Simulation summary

Crystal; Symmetry; Case; Theory; Remark; Result
Nb3Al; P4/mmm; +1.5% shear strain between [110] and [001]; PBEsol; doubtful; mean Fermi velocity 3.536 10⁵ m/s
YNbCN; P-6m2; -; TPSS; -; density of states within about 0.2 eV of the Fermi level 0.422 states/eV per atom
MgSiB₄; Cmmm; -; r2SCAN; -; formation energy 0.18 eV per atom
Y₃Pd₃Zn₂Cd; Amm2; -; r2SCAN; -; volume 20.2 Å³ per atom
NbCoCu₄; F-43m; on the lattice of NbIrCu4; r2SCAN; -; "mean distance to the nearest neighbour 2.506 Å; mean distance from the Co site to its 16 nearest neighbours 2.815 Å"
Hf₅C₄N; Immm; -; MACE-MPA-0 (machine-learned potential); -; formation energy -1.23 eV per atom
Ru₂RhNi₂Ga₅; R-3m; +1% uniaxial strain along [0001]; r2SCAN; -; "reflectance at 589 nm 48.44 %; refractive index at 589 nm 2.710; extinction coefficient at 589 nm 2.694; refractive index at 193 nm 2.492; extinction coefficient at 193 nm 2.197"
In₃B₂As₅; Imm2; +3% biaxial strain in the (100) plane; PBEsol; -; computed band gap 0.00 eV
Rb₃NbCO₈; Cm; -; PET-MAD-S 1.6 (machine-learned potential); -; bulk modulus 28 GPa
VS₂H; R3m; +3% uniaxial strain along [1-100], other dimensions held; LDA; doubtful; electron effective mass 1.41 electron masses
C₁₆H₁₄IN₃O₂; P1; -; vdW-DF-cx; -; computed band gap 2.92 eV
MgRuIn; Amm2; -; PBEsol; -; bulk modulus 118 GPa
Hg₄ZnSe₄Te; Imm2; -1% biaxial strain in the (001) plane; r2SCAN; -; "longest distance from Hg to its first shell of neighbours 2.806 Å; strain normal to the (001) plane 1.397 %"
Sr₂FeIr₄Ge₃; P-4m2; -0.75% uniaxial strain along [110]; PET-OMat-S (machine-learned potential); -; "energy relative to the unstrained cell 0.446 meV/atom; uniaxial stress, positive in tension -1.016 GPa"
B₅H₉; I4mm; -; LDA; doubtful: it includes the strain energy of another functional's geometry; formation energy -0.09 eV per atom
Al6BAs7; R3m; -; HSE06; -; computed smallest direct gap 1.116 eV